Simulation summary

Au2Hf2MnF14 [C2/m] by PBE+U -> volume per atom 15.7 Å³/atom